Calculated properties

compound & case & method & remark & result \\
\hline
clean GaN(10-10) surface & ordered monolayer of the carboxylic acid C13H26O2 (R-COOH → RCOO* + H*, R = dodecyl, H* on a surface anion) & rev-vdW-DF2 & this kind of calculation missed its lab check & SAM packing density with the lowest energy per adsorbate (2.43 vs 3.04 vs 4.06) 3.04 molecules/nm² \\
bare WC(0001), ending in W & ordered monolayer of the amine C12H27N (R-NH2 → RNH2*, R = dodecyl) & BEEF-vdW on rev-vdW-DF2 geometries & this kind of calculation missed its lab check & SAM packing density with the lowest energy per adsorbate (3.9 vs 4.55 vs 5.47) 4.55 molecules/nm² \\
bare RuO2(110) & ordered monolayer of the phosphonic acid C8H19O3P (R-PO(OH)2 → RPO3H* + H*, R = octyl, H* on a surface anion) & BEEF-vdW on rev-vdW-DF2 geometries & this kind of calculation missed its lab check; r2SCAN+rVV10's magnetism here may be an artefact; at one density or more, not every molecule is bonded to the surface; at one density or more, protons moved, so the layer isn't quite the equation's product; at one density or more, without spin, though the layer may be magnetic & SAM packing density with the lowest energy per adsorbate (2.55 vs 3.4 vs 5.1) 2.55 molecules/nm² \\
bare tetragonal SrTiO3(001), TiO2-ended & ordered monolayer of the thiol C10H5F17S (R-SH → RS* + H*, R = 1H,1H,2H,2H-perfluorodecyl, H* on a surface anion) & optB88-vdW on rev-vdW-DF2 geometries & this kind of calculation missed its lab check & SAM packing density with the lowest energy per adsorbate (1.65 vs 2.2 vs 3.3) 1.65 molecules/nm² \\
pristine (111) facet of Rh & ordered monolayer of the phosphonic acid C4H11O3P (R-PO(OH)2 → RPO3* + H2, R = butyl) & BEEF-vdW on rev-vdW-DF2 geometries & this kind of calculation missed its lab check & SAM packing density with the lowest energy per adsorbate (3.22 vs 4.02 vs 4.6) 3.22 molecules/nm² \\
bare Au(111) & ordered monolayer of the phosphonic acid C11H23O3P (R-PO(OH)2 → RPO3H* + ½ H2, R = undec-10-enyl) & optB88-vdW on rev-vdW-DF2 geometries & this kind of calculation missed its lab check; without the herringbone reconstruction & SAM packing density with the lowest energy per adsorbate (3.43 vs 3.92 vs 4.58) 4.58 molecules/nm² \\
bare MgO(100) & ordered monolayer of the sulfonic acid C6H6O3S (R-SO3H → RSO3* + H*, R = phenyl, H* on a surface anion) & rev-vdW-DF2 & this kind of calculation missed its lab check & SAM packing density with the lowest energy per adsorbate (3.25 vs 3.79 vs 4.55) 3.79 molecules/nm² \\
uncoated rutile-phase SnO2(110) & ordered monolayer of the phosphonic acid C6H6F9O3P (R-PO(OH)2 → RPO3H* + H*, R = 1H,1H,2H,2H-perfluorohexyl, H* on a surface anion) & r2SCAN+rVV10 on rev-vdW-DF2 geometries & this kind of calculation missed its lab check; sensitive to the slab's thickness; at one density or more, a proton has passed between the heads, so the equation gives their average form; at one density or more, protons moved, so the layer isn't quite the equation's product & SAM packing density with the lowest energy per adsorbate (1.86 vs 2.33 vs 3.11) 1.86 molecules/nm² \\
pristine (111) facet of Ir & ordered monolayer of the sulfonic acid C4H10O3S (R-SO3H → RSO3* + ½ H2, R = butyl) & rev-vdW-DF2 & this kind of calculation missed its lab check & SAM packing density with the lowest energy per adsorbate (3.93 vs 4.49 vs 5.24) 3.93 molecules/nm² \\
bare TiN(100) & ordered monolayer of the carboxylic acid C12H24O3 (R-COOH → RCOO* + ½ H2, R = 11-hydroxyundecyl) & optB88-vdW on rev-vdW-DF2 geometries & this kind of calculation missed its lab check & SAM packing density with the lowest energy per adsorbate (3.2 vs 3.74 vs 4.48) 4.48 molecules/nm² \\
pristine (0001) facet of Ru & ordered monolayer of the sulfonic acid C10H5F17O3S (R-SO3H → RSO3* + ½ H2, R = 1H,1H,2H,2H-perfluorodecyl) & r2SCAN+rVV10 on rev-vdW-DF2 geometries & this kind of calculation missed its lab check & SAM packing density with the lowest energy per adsorbate (2.27 vs 2.65 vs 3.17) 3.17 molecules/nm² \\
uncoated rutile-phase TiO2(110) & ordered monolayer of the thiol C6HF5S (R-SH → RS* + H*, R = pentafluorophenyl, H* on a surface anion) & optB88-vdW on rev-vdW-DF2 geometries & this kind of calculation missed its lab check; sensitive to the slab's thickness; at one density or more, not every molecule is bonded to the surface; at one density or more, protons moved, so the layer isn't quite the equation's product & SAM packing density with the lowest energy per adsorbate (2.09 vs 2.61 vs 3.49) 2.09 molecules/nm² \\